Computed values

Task: estimate the AM05 result for PtZnAgSb (space group F$\bar{4}$3m).
Answer: formation energy 0.0 eV/atom

Q: What does MS2 give for LaPdGaSn (space group R3m)?
A: The density of states within about 0.2 eV of the Fermi level is 0.475 states/eV per atom and the mean Fermi velocity is 5.348 10⁵ m/s.

Task: estimate the PBEsol result for RbKLiRhH$_{6}$ (space group P3m1).
Answer: electron effective mass 0.91 m_e

Q: What does TPSS give for CaSnTeO$_{6}$ (space group P312)?
A: The electron effective mass is 0.42 m_e.

Q: What does r2SCAN+D3(BJ) give for In$_{3}$GaSe$_{2}$S$_{2}$ (space group R3m) (+3% [11$\bar{2}$0] uniaxial strain)?
A: The lowest optical phonon at the zone centre (negative if imaginary) is 17.90 cm⁻¹.

Q: What does r2SCAN give for ZnCdSSe (space group Cm) (+1% equibiaxial strain in (001), other strain components zero)?
A: The mean distance to the nearest neighbour is 2.439 Å, the shortest distance from S to its first shell of neighbours is 2.329 Å and the longest distance from S to its first shell of neighbours is 2.561 Å.

Q: What does AM05 give for TiW$_{2}$ (space group P$\bar{3}$m1)?
A: The density of states within about 0.2 eV of the Fermi level is 1.043 states/eV per atom and the mean Fermi velocity is 3.866 10⁵ m/s.

Task: estimate the LDA result for AlCoIrNi (space group Pmmm).
Answer: density of states within about 0.2 eV of the Fermi level 1.258 states/eV per atom, mean Fermi velocity 2.641 10⁵ m/s, spin polarisation near the Fermi level -2.87 % and largest spin moment on one atom 0.327 μB

Q: What does r2SCAN give for CaMnS$_{2}$O$_{8}$ (space group C2/m) (remark: doubtful: two programs disagree under PBEsol)?
A: The lowest optical phonon at the zone centre (negative if imaginary) is -40.31 cm⁻¹.

Q: What does r2SCAN give for Ba$_{3}$B$_{2}$Ti$_{3}$O$_{12}$ (space group P$\bar{6}$2m)?
A: The calculated smallest direct gap is 2.998 eV.

Task: estimate the r2SCAN+D3(BJ)-ATM result for Mo$_{2}$SiP (space group P4mm).
Answer: calculated band gap 0.0 eV

Task: estimate the HSE06+D3(BJ) result for Bi$_{3}$SbO$_{4}$F$_{4}$ (space group Cm).
Answer: bulk modulus 49 GPa

Q: What does r2SCAN give for Na$_{4}$AuIBrCl (space group P2/m) (+1.6% strain along the [001] axis, no transverse cell relaxation)?
A: The mean distance to the nearest neighbour is 2.953 Å, the shortest distance from Au to its first shell of neighbours is 3.041 Å and the longest distance from Au to its first shell of neighbours is 3.078 Å.

Task: estimate the TASK result for MgCd4ZnSe6 (space group P3m1).
Answer: calculated band gap 2.3 eV

Task: estimate the PBEsol result for Sr2Cd2SiGe (space group P4mm).
Answer: bulk modulus 48 GPa

Task: estimate the PBEsol result for Zr$_{2}$GeN (space group P6$_{3}$/mmc).
Answer: bulk modulus 169 GPa

Task: estimate the PBEsol result for Ga$_{4}$NP$_{2}$As (space group R3m) (at 6 gigapascals).
Answer: lowest optical phonon at the zone centre (negative if imaginary) 50.23 cm⁻¹

Q: What does r2SCAN give for Ti$_{4}$RuPd (space group P4/mmm) (-2% biaxial strain parallel to (001))?
A: The lattice constant a is 3.017 Å, the lattice constant c is 10.04 Å, the density is 7.248 g/cm³, the mean distance to the nearest neighbour is 2.677 Å, the shortest distance from Ru to its first shell of neighbours is 2.631 Å and the longest distance from Ru to its first shell of neighbours is 2.631 Å.

Q: What does r2SCAN give for LiYRhSb (space group F-43m) (on the lattice of LiScRhSb)?
A: The mean distance to the nearest neighbour is 2.776 Å and the mean distance from the Y site to its 8 nearest neighbours is 2.776 Å.

Task: estimate the r2SCAN result for CaZnAl$_{2}$ (space group R$\bar{3}$m).
Answer: formation energy -0.2 eV/atom

Q: What does MACE-MPA-0 (machine-learned potential) give for VNi$_{5}$ (space group P4/mmm)?
A: The shear modulus (Hill average) is 78.59 GPa, the Young's modulus (Hill average) is 208.4 GPa, the elastic constant C11 is 328.5 GPa, the elastic constant C12 is 94.40 GPa, the elastic constant C13 is 168.1 GPa and the elastic constant C33 is 280.3 GPa.

Q: What does HSE06 give for Pb$_{4}$GeS$_{3}$Se$_{2}$ (space group I4mm)?
A: The calculated smallest direct gap is 1.017 eV.

Q: What does r2SCAN give for Nb3Fe3Ni3InGa2 (space group Imm2)?
A: The density of states within about 0.4 eV of the Fermi level is 0.445 states/eV per atom, the spin polarisation near the Fermi level is 2.56 %, the highest zone-centre vibration of the computed cell is 248.2 cm⁻¹, the largest spin moment on one atom is 1.644 μB and the energy of mixing from NbFeNiGa and NbFeNiIn in the F-43m structure is 9.214 meV/atom.

Q: What does r2SCAN+D3(BJ)-ATM give for ZnN$_{6}$ (space group P2$_{1}$/c) (+2% biaxial strain parallel to (001))?
A: The calculated smallest direct gap is 4.228 eV.

Task: estimate the r2SCANh result for Cu$_{2}$BiAlOSe$_{3}$ (space group P1).
Answer: calculated smallest direct gap 1.654 eV

Task: estimate the r2SCAN result for TiVC (space group I4$_{1}$md).
Answer: lattice constant a 6.104 Å, lattice constant c 7.683 Å, density 5.143 g/cm³ and mean distance to the nearest neighbour 2.012 Å

Task: estimate the HSE06 result for Fr$_{3}$OI (space group P6$_{3}$/mmc).
Answer: calculated band gap 2.3 eV

Q: What does MACE-MPA-0 (machine-learned potential) give for CsLiMgO$_{2}$ (space group C2/m) (remark: without LO-TO splitting)?
A: The highest zone-center phonon is 547 cm-1.

Task: estimate the PBEsol result for NaInO2 (space group R-3m).
Answer: formation energy -1.7 eV/atom

Task: estimate the rSCAN result for Se5S3 (space group P1).
Answer: hole mass (harmonic mean over directions) 0.833 m_e

Task: estimate the LDA result for ordered Si$_{0.5}$Ge$_{0.125}$Sn$_{0.375}$ (space group Cmm2).
Answer: transverse speed of sound in a polycrystal 3.102 km/s and elastic Debye temperature 353.2 K

Task: estimate the HSEsol result for Ni4Au (space group R-3m) (at 4 GPa) (remark: doubtful: the cell isn't fully relaxed).
Answer: magnetic moment 0.7 μB/atom